[r²SCAN] tetragonal YPd2Ge2(100) surface (I4/mmm), 4.2 Å thick film: surface energy = 1.30 J/m²
[PET-OMAD-S (machine-learned potential)] tetragonal Ca3Mg4Sc(110) surface (P4/mmm), 5.3 Å thick film: surface energy = 0.60 J/m²
[r2SCAN+D3(BJ)-ATM] tetragonal CaAu2In2(100) surface (I4/mmm), 8.6 Å thick film: surface energy = 0.87 J/m²
[EAM (force field)] hexagonal Mg2PdAl(11-20) surface (P63/mmc), 10.9 Å thick film: surface energy = 0.78 J/m²
[PBEsol] Ba2In (Pnma), (010) surface, 5.8 Å film: surface energy = 0.37 J/m²
[PBEsol] monoclinic ordered Mg0.25Cd0.75Te(010) surface (Cm), 6.9 Å thick film: surface energy = 0.28 J/m²
[mBEEF] tetragonal HfZr2Cu(110) surface (P4/mmm), 11.1 Å thick film (remark: doubtful: it includes the strain energy of another functional's geometry): surface energy = 1.68 J/m²
[HSE06] tetragonal ordered Hf0.5Ti0.5Ag(110) surface (P4mm), 4.7 Å thick film (remark: doubtful: it includes the strain energy of another functional's geometry): surface energy = 1.63 J/m²
[LDA] Sc4InGaN2 (P-6m2), (11-20) surface, 4.8 Å film (remark: doubtful: it includes the strain energy of another functional's geometry): surface energy = 1.76 J/m²
[r²SCAN] InGaAl3Sb5 (R3m), (11-20) surface, 4.4 Å film: surface energy = 0.46 J/m²
[HSEsol] tetragonal Ti8Ta(110) surface (I4/mmm), 6.1 Å thick film (remark: doubtful: it includes the strain energy of another functional's geometry): surface energy = 1.84 J/m²
[SevenNet-0 (machine-learned potential)] tetragonal BaAgBi(100) surface (P4/nmm), 7.5 Å thick film: surface energy = 0.32 J/m²
[MEAM (force field)] hexagonal MnCo3(11-20) surface (P-6m2), 6.1 Å thick film: surface energy = 1.91 J/m²
[r²SCAN] La6ZnBi2 (P-62m), (10-10) surface, 15.0 Å film: surface energy = 0.77 J/m²
[HSE06] monoclinic Pb3Sn2Se2Te3(100) surface (C2/m), 19.1 Å thick film (remark: doubtful: it includes the strain energy of another functional's geometry): surface energy = 0.33 J/m²
[PBEsol] rhombohedral BaSr2Mg2In2(11-20) surface (R-3m), 7.8 Å thick film: surface energy = 0.64 J/m²
[HSE06] bcc vanadium(11-20) surface, 10.7 Å thick film (remark: doubtful: it includes the strain energy of another functional's geometry): surface energy = 2.61 J/m² [experiment: V (bcc, Im-3m): mean surface energy = 2.5 J/m²]
[HSE06] tetragonal aluminum monoxycarbide (Al2CO) (I-42d), (110) surface, 6.2 Å thick film: surface energy = 1.77 J/m²
[r²SCAN] Cs2PtF6 (Fm-3m), (110) surface, 12.7 Å film: surface energy = 0.17 J/m²
[r²SCAN] hexagonal Sr2PdGa3(11-20) surface (P-6m2), 8.7 Å thick film: surface energy = 0.96 J/m²
[r2SCAN+rVV10] cubic TaRuFeAl(110) surface (F-43m), 4.2 Å thick film: surface energy = 2.87 J/m²
[PBEsol+SOC] cubic Pu3Ga(311) surface, 5.4 Å thick film (remark: not the ground state): surface energy = 1.46 J/m²
[HISS] Zr6GeBi2 (P-62m), (10-10) surface, 6.6 Å film (remark: doubtful: it includes the strain energy of another functional's geometry): surface energy = 1.46 J/m²
[PET-OMat-S (machine-learned potential)] tetragonal Hf3TaMn4(110) surface (P4/mmm), 4.4 Å thick film: surface energy = 1.88 J/m²
[optPBE-vdW] rhombohedral TiNbC(11-20) surface (R3m), 6.2 Å thick film (remark: doubtful: it includes the strain energy of another functional's geometry): surface energy = 3.06 J/m²
[PBEsol] orthorhombic Y2ScN3(010) surface (Immm), 7.1 Å thick film: surface energy = 1.16 J/m²
[HSE12] orthorhombic Rh2Sn(110) surface (Pnma), 6.7 Å thick film (remark: doubtful: it includes the strain energy of another functional's geometry): surface energy = 1.81 J/m²
[r²SCAN] tetragonal mercuric sulfide (HgS) (P42/mnm), (001) surface, 12.5 Å thick film: surface energy = 0.28 J/m²
[MACE-MPA-0 (machine-learned potential)] trigonal Co2GaGe2(0001) surface (P-3m1), 4.7 Å thick film: surface energy = 1.02 J/m²
[HSE06] tetragonal La5NS4(100) surface (I4/mmm), 8.1 Å thick film (remark: doubtful: it includes the strain energy of another functional's geometry): surface energy = 0.88 J/m²
[r2SCAN+SOC] V3PdCu (I4mm), (110) surface, 8.5 Å film: surface energy = 2.28 J/m²
[rev-vdW-DF2] tetragonal Y5Pd4In(101) surface (P4/mmm), 10.3 Å thick film (remark: doubtful: it includes the strain energy of another functional's geometry): surface energy = 1.58 J/m²